orthorhombic potassium germanium trichloride in Pna21, orthorhombic, S at the Cl position by the study of a defect (r²SCAN+rVV10, against HSE06's band edges, with one trapped carrier's self-interaction removed) -> E_form (mid-gap Fermi level, growth conditions favoring the defect) -0.05 eV
orthorhombic ThTeBr2 in Cmc21, orthorhombic by HSE06 hybrid DFT -> computed band-gap energy 2.20 eV